| Compound | Space group | Theory | Pd 4d orbital occupancy per atom | E$_{F}$-referenced center of mass of the occupied Pd 4d partial DOS [eV] | Pt 5d orbital occupancy per atom | E$_{F}$-referenced center of mass of the occupied Pt 5d partial DOS [eV] | Zn 3d orbital occupancy per atom | E$_{F}$-referenced center of mass of the occupied Zn 3d partial DOS [eV] |
|---|---|---|---|---|---|---|---|---|
| Zn$_{2}$Pt$_{2}$Pd$_{5}$ | Cc, no. 9 | r²SCAN | 9.4 | -2.62 | 9.1 | -2.93 | 10 | -6.98 |